At the LDA level, As_Bi in InBi (No. 129) (site fraction 1/16) shows an electronic DOS in a window of about ±0.4 eV centered on the Fermi energy of 0.353 states/eV per atom.